DFT results

PBEsol on HSE06 geometries predicts that Cu in an interstitial position complexed with Sn replacing Hf (Cu_i–Sn_Hf) in m-HfO2 (charge +2, spin 1/2, about C1 symmetry, nucleus: Cu with 4 O at 1.90 to 1.93 Å, 1 Sn at 2.53 Å and 1 Hf at 2.56 Å, part of the defect and with the most spin) has an integrated spin magnetization in the atom's Voronoi volume of 0.517 electrons.
DD-PBE0 on HSE06 geometries predicts that vanadium replacing Si complexed with Cl replacing C in 4H-SiC (4H polytype, charge +1, spin 3/2, on the quasi-cubic site of C and the quasi-cubic site of Si, about Cs symmetry, nucleus: Si with 3 C at 1.83 to 1.84 Å, 1 Cl at 2.55 Å and 2 Si at 2.61 to 2.63 Å, 4.05 Å from the atom with the most spin) has an integrated spin magnetization in the atom's Voronoi volume of 0.338 electrons.